DFT results

r2SCAN gives an O atom (neighbours In at 2.06 Å (which has 6 O), In at 2.12 Å (5 O), In at 2.13 Å (6 O); 3.21 Å from the defect) at an O vacancy (charge +1; the missing O was bonded to 3 In and 1 Ga; nearest metals In at 1.7 Å, Ga at 2.0 Å, In at 2.5 Å, In at 2.5 Å and Zn at 3.3 Å) in a-InGaZnO₄ at a low density of 5.53 g/cm³ (remark: a learned potential made the glass; this form is never the stable one in HSE06) a net s spin on the atom (in its PAW sphere) of 0.004 electrons and a net p spin on the atom (in its PAW sphere) of 0.048 electrons.